First-principles data

rev-vdW-DF2 run on a 6-layer stack of BN in Ab Ca Ab Ca Ab Bc stacking, sites lettered from the bottom, anions in capitals (remark: not checked against measurements; this method probably binds layers somewhat too strongly) finished: interlayer binding energy (per interface) = 21.43 meV/Å²
r²SCAN+rVV10 run on a bilayer of GaSe-type GaInS2 (S-In-Ga-S from the bottom) on SnS2 sliding from AbC AbbA to AbC BccB stacking, sites lettered from the bottom, anions in capitals, strained to a common lattice (remark: not checked against measurements) finished: interlayer binding energy (in AbC BccB stacking) = 15.37 meV/Å², sliding barrier (out of AbC BccB stacking) = 16.42 meV per unit cell, sliding barrier per area (out of AbC BccB stacking) = 1.399 meV/Å², sliding barrier (out of AbC AbbA stacking) = 13.29 meV per unit cell
optB86b-vdW run on a parallel bilayer of GaSe sliding from AbbA BccB to AbbA CaaC stacking, at -4% biaxial strain, sites lettered from the bottom, anions in capitals (remark: not checked against measurements; sensitive to the choice of valence shells) finished: interlayer binding energy = 19.14 meV/Å², sliding barrier = 11.66 meV per unit cell, sliding barrier per area = 1.026 meV/Å², peak interlayer shear stress = 247 MPa
LDA run on parallel bilayer of GaSe-type AlS on HfS2 sliding from AbC AbbA to AbC BccB stacking, stacking listed bottom to top, anions in uppercase, layers strained to a common in-plane lattice constant (remark: not checked against measurements; the LDA lacks long-range dispersion) finished: interlayer binding energy (in AbC AbbA stacking) = 10.56 meV/Å²
r²SCAN+rVV10 run on 5-layer stack of H-MoTe2 in AbA CaC BcB CaC AbA stacking, stacking listed bottom to top, anions in uppercase (remark: not checked against measurements) finished: interlayer binding energy (per interface) = 21.64 meV/Å², electrostatic potential step (vacuum above minus below) = 0.0 mV, out-of-plane 2D polarization (positive upward) = 0.000 pC/m
LDA run on ZrSSe over HfSe2 (Se, Zr and S planes from the bottom up) under AbC AbC-to-AbC BcA sliding, stacking listed bottom to top, anions in uppercase, layers strained to a common in-plane lattice constant (remark: not checked against measurements; rough, as the gap is nearly or fully closed; the LDA lacks long-range dispersion) finished: interlayer binding energy (in AbC AbC stacking) = 14.67 meV/Å²
optB86b-vdW run on WS2 (5 ML, layer sequence AbA BcB AbA BcB AbA), stacking listed bottom to top, anions in uppercase (remark: not checked against measurements; this method probably binds layers somewhat too strongly) finished: interlayer binding energy (per interface) = 25.10 meV/Å²
rev-vdW-DF2 run on bilayer of WSiGeN4 (N-Ge-N-W-N-Si-N from the bottom) on WSiGeN4 (N-Si-N-W-N-Ge-N from the bottom) sliding from AbBcBbA BaAcAaB to AbBcBbA CbBaBbC stacking, stacking listed bottom to top, anions in uppercase (remark: not checked against measurements; this method probably binds layers somewhat too strongly) finished: interlayer binding energy (in AbBcBbA BaAcAaB stacking) = 23.33 meV/Å², sliding barrier (out of AbBcBbA BaAcAaB stacking) = 32.64 meV per unit cell, sliding barrier per area (out of AbBcBbA BaAcAaB stacking) = 4.306 meV/Å², sliding barrier (out of AbBcBbA CbBaBbC stacking) = 1.55 meV per unit cell